Calculated properties

Calculations on Li1 O2 Y1 [R-3m] with r²SCAN yield a hole eff. mass (directional harmonic avg.) of 1.388 m_0 and a median of the energy distribution of optical transitions of 9.265 eV.
With SCAN, we obtain for Hf1 Ta2 [P-6m2] a density of states within about 0.2 eV of the Fermi energy of 1.054 states/eV per atom and a mean magnitude of the group velocity on the Fermi surface of 3.861 10⁵ m/s.
With PBEsol, we obtain for Ge2 In2 O7 [Fd-3m] an E_f of -1.71 eV atom⁻¹.
With PBEsol, we obtain for Hf1 Lu3 Pd4 [Cm] a density of states within about 0.4 eV of the Fermi energy of 0.574 states/eV per atom and a ΔH_mix relative to LuPd (Cmcm) and HfPd (Cmcm) of 10.90 meV per atom.
Calculations on Cd4 Mo1 [Im-3m] with r²SCAN (remark: without LO-TO splitting) yield a maximum zone-center phonon frequency (no LO-TO splitting) of 215 cm^-1.
Calculations on Ag3 As1 Se4 [P-43m] with PET-OMAD-S (machine-learned potential) yield a polycrystalline longitudinal elastic wave velocity vl of 3.421 km/s, a transverse elastic wave velocity in the polycrystal of 1.348 km/s and a ΘD (elastic) of 155.0 K.
With rVV10, we obtain for Ir2 Mo5 Nb1 [P-4m2] (remark: doubtful: it includes the strain energy of another functional's geometry) an E_f of -0.11 eV atom⁻¹.
Calculations on Cu1 Sn1 Y1 [P63mc] with PET-OMAD-S (machine-learned potential) yield a wavenumber of the lowest-lying optical phonon at the Brillouin zone centre (negative if imaginary) of 102.0 cm^-1.
With HSEsol+SOC, we obtain for Cs1 Hg2 [Imma] a density of states within about 0.2 eV of the Fermi energy of 0.571 states/eV per atom.
Calculations on Ge1 Ti1 [P-6m2] with PET-OMat-S (machine-learned potential) (remark: without LO-TO splitting) yield a maximum zone-center phonon frequency (no LO-TO splitting) of 343 cm^-1.
Calculations on La2 Se3 [C2/m] (fixed Y2Se3 cell) with HSE06 yield a calculated VBM–CBM gap of 1.86 eV. Experiment gives unstrained La2 Se3 (I-43d) a band gap of 2.3 eV.
With PBEsol, we obtain for Mo1 Zn3 [P4/mmm] (fixed TaZn3 cell) (remark: doubtful) a Drude ħω_p (rms average over x, y and z) of 5.131 eV and a Drude plasma energy ħω_p along the c axis of 5.131 eV.
Calculations on Au2CuIn [I4/mmm] with r2SCAN+rVV10 yield an E_f of -0.11 eV atom⁻¹.
With PBEsol+D3, we obtain for Ag1 Al2 Au1 O4 [P-6m2] (+3% strain along the [0001] axis, no transverse cell relaxation) a calculated minimum vertical band gap of 1.787 eV.
With MACE-MPA-0 (machine-learned potential), we obtain for Co2 Pt1 Si2 [P4/mbm] a cell volume per atom of 11.9 Å³/atom.
With HSE06, we obtain for As1 Li3 O4 [I-42m] (remark: doubtful) a hole eff. mass (directional harmonic avg.) of 5.968 m_0.
Calculations on C4 Nb1 Si1 Zr2 [P3m1] with MACE-MPA-0 (machine-learned potential) yield a shear modulus (VRH average) of 33.32 GPa, a VRH Young's modulus of 93.19 GPa, an elastic modulus C11 of 202.8 GPa, an elastic modulus C12 of 131.4 GPa, an elastic modulus C13 of 122.4 GPa and an elastic modulus C33 of 219.0 GPa.
With r²SCAN, we obtain for ZrSnO4 [I41/a] a cell volume per atom of 11.5 Å³/atom.
Calculations on Al1 Ba1 Ga1 Se4 [P4/nbm] with PBEsol yield an E_f of -1.19 eV atom⁻¹.
Calculations on Al1 Ga3 P3 Sb1 [Cm] with HSE06 yield a wavenumber of the lowest-lying optical phonon at the Brillouin zone centre (negative if imaginary) of 63.77 cm^-1.
With HSE06, we obtain for Ir1 Nb3 Pt2 [P4/mmm] a cell volume per atom of 15.9 Å³/atom.
With LDA, we obtain for Al4 Cu1 Ir3 [P4/mmm] (fixed Co3CuAl4 cell) a density of states within about 0.2 eV of the Fermi energy of 0.195 states/eV per atom.
With HSE06, we obtain for CsKIn2O2 [Cm] (+3.6% shear strain between [001] and [010]) (remark: without LO-TO splitting) a maximum zone-center phonon frequency (no LO-TO splitting) of 397 cm^-1.
Calculations on In1 N3 Sc1 Y1 [Imm2] ((001) plane strained biaxially by -1.5%) with PET-OMat-S (machine-learned potential) yield a cell volume per atom of 12.9 Å³/atom.